The (O<sub>C</sub>–O<sub>C</sub>) defect complex in diamond (C) (charge +1, spin 1/2, about Cs symmetry, nucleus: C with 3 C at 1.47 to 1.49 Å, with the most spin) was studied in HSE, where its principal ¹³C hyperfine coupling constant of smallest magnitude equals 96.5 MHz, its A(¹³C) principal value (second largest in magnitude) equals 96.7 MHz, its principal ¹³C hyperfine coupling constant of largest magnitude equals 326 MHz and its core polarisation term of the ¹³C isotropic HFCC equals -91.7 MHz.

a 4-atom Mn cluster on CH<sub>3</sub>-terminated Si(111), with one CH<sub>3</sub> per top-layer Si atom (lowest form found, unreacted with the surface) was studied in rev-vdW-DF2 (remark: the same calculation in r2SCAN+rVV10 missed its lab check; includes a change of depth between the clusters; rests on an intact structure that is metastable against reacting with the surface; the program warned about an electronic state; its magnetic state differs between methods), where its binding energy relative to separate adsorbed clusters of 2 and 2 atoms (positive if bound) equals -1.86 eV.

Within PBEsol on rescaled r²SCAN geometries, an additional Br atom in a-TiSi (in one cell, at the highest saddle of the easiest endless path, with nearby atoms Ti 2.43, Si 2.53, Ti 2.64, Si 2.68, Ti 2.79, Ti 2.80, Ti 2.82 Å away, without zero-point energy) (remark: not checked against measurements; a site's energy may be too low, if the glass itself settled; a most stable site has a host atom moved to another place, and a lower one may have been missed; for H in metallic glasses such barriers are mostly above the measured ones; a learned potential made the glass) is found to have an E<sub>a</sub>,diff of 3.03 eV.

thermal ALD of Ir on Ir(211) from Ir(EtCp)(chd), then O3, then H2 (doses: 10 Pa for 2 s then 100 Pa for 10 s then 100 Pa for 10 s, with 5 s purges, chd: 1,3-cyclohexadiene) was studied in a mean-field microkinetic model on optB88-vdW//rev-vdW-DF2 (worse than guessing on published processes) (remark: this model missed its lab check; every site acts as a step edge in the model; the precursor already loosens a ligand as it lands; the model has no sink for the precursor's carbon, so any that stays limits growth; self-limited growth; the outcome rests on a by-product's vapour pressure, which is very unsure; growth that counts as self-limited may still rise with the dose), where its net areal density of Ir atoms added per cycle at 400 °C equals 13 atoms/nm².

Within r²SCAN, an In atom (bonded to 6 O; 3.93 Å from the defect) at interstitial H (charge -1; as H on metal; nearest metals Zn at 1.7 Å, In at 1.9 Å, Zn at 2.9 Å, Zn at 3.4 Å and Ga at 3.5 Å) in amorphous In-Ga-Zn oxide (In:Ga:Zn = 2:1:3) (remark: such values missed their lab check, which had only other elements; a learned potential made the glass; usually not the lowest form at this charge; includes a lasting rearrangement of the glass) is found to have a ¹¹⁵In NMR quadrupolar coupling parameter C_Q of 196 MHz and an asymmetry parameter of the nuclear quadrupole interaction of 0.07.

cubic AlMo<sub>3</sub> in Pm-3n (Cr3Si-type structure, in tension along [111], other stresses relaxed) was studied in r²SCAN (remark: this method missed its lab check), where its ideal tensile strength (ITS, first local maximum in true stress) equals 34.0 GPa and its ideal strength to Young's modulus ratio equals 0.117.

gaseous C3H6NSb (SMILES [CH3][Sb]([CH3])[C]#N) (from the crystal with space group C2/c, 4 formula units per primitive cell) was studied in rev-vdW-DF2, where its electric dipole moment equals 4.85 D, its lowest harmonic vibrational wavenumber equals 95 cm^-1 and its average Sb-C bond distance equals 2.169 Å.

CN adsorbed on the Ru/Si-terminated (110) facet of RuSi with CsCl-type structure at an Si precoverage of 14.4 per nm² (0.97 nm² cell) was studied in r²SCAN+rVV10//rev-vdW-DF2 (remark: the same calculation in rev-vdW-DF2 missed its lab check on clean surfaces; the surface itself rearranges; an adsorbed state may be short-lived), where its E<sub>form</sub> (ref. CH<sub>4</sub>(g), NH<sub>3</sub>(g), H<sub>2</sub>(g)) equals 3.02 eV and its shift in adsorption energy vs. the clean surface (positive if weaker) equals 0.08 eV.